Sr₂SnO₂S₂ in C2/m; r²SCAN; vibrational Helmholtz free energy at 50 K: 43 meV atom⁻¹; vibrational Helmholtz free energy at 100 K: 40 meV atom⁻¹; vibrational Helmholtz free energy at 200 K: 24 meV atom⁻¹; vibrational Helmholtz free energy at 298 K: -1 meV atom⁻¹; vibrational Helmholtz free energy at 600 K: -118 meV atom⁻¹; vibrational Helmholtz free energy at 1000 K: -332 meV atom⁻¹
Ta₃Sb in Pm-3n; r²SCAN; average vibrational frequency of the tantalum atoms: 136 cm-1; average vibrational frequency of the antimony atoms: 161 cm-1
CdGeAsP in Cc; r²SCAN; ω_max: 379 cm-1; maximum ωLO(Γ): 379 cm-1; ⟨ωph⟩: 189 cm-1; Debye temp. (from avg. phonon frequency): 362 K; maximum phonon gap width Δω_max: 29 cm-1; ZPE: 35.1 meV atom⁻¹
KPF6 in R-3; r²SCAN (remark: without LO-TO splitting); highest optical phonon frequency at Γ: 806 cm-1